Q: What does rVV10 give for Fe6Co (R-3m)?
A: The formation enthalpy is -0.01 eV atom⁻¹.

Q: What does PBEsol give for Cs4MgCdGe2 (C2/m)?
A: The formation enthalpy is -0.12 eV atom⁻¹.

Q: What does r2SCAN give for PtCo2Ge2 (#127)?
A: The formation enthalpy is -0.06 eV atom⁻¹.

Task: estimate the BEEF-vdW result for Cs2Ca2PAs (I-4m2) (remark: doubtful: it includes the strain energy of another functional's geometry).
Answer: formation enthalpy -0.85 eV atom⁻¹

Task: estimate the PBEsol result for PbZnSe2 (#122).
Answer: formation enthalpy -0.44 eV atom⁻¹

Q: What does PBEsol give for Cd6SeTe5 (P3m1)?
A: The formation enthalpy is -0.40 eV atom⁻¹.

Task: estimate the vdW-DF3-opt2 result for Mg2CuAlTe4 (I-42m).
Answer: formation enthalpy -0.57 eV atom⁻¹

Q: What does MACE-MPA-0 (machine-learned potential) give for CrIr2Zn (#123)?
A: The formation enthalpy is -0.21 eV atom⁻¹.

Q: What does OFR2 give for Sr2CdAl7 (#115)?
A: The formation enthalpy is -0.27 eV atom⁻¹.

Task: estimate the HSE06 result for Ba2Cd2As2O (#139) (remark: doubtful: it includes the strain energy of another functional's geometry).
Answer: formation enthalpy -1.05 eV atom⁻¹

Task: estimate the HSE06 result for Cd2Ge2Sb3P (#5) (remark: doubtful: it includes the strain energy of another functional's geometry).
Answer: formation enthalpy -0.04 eV atom⁻¹

Task: estimate the MACE-MPA-0 (machine-learned potential) result for RhZn7 (#225).
Answer: formation enthalpy -0.17 eV atom⁻¹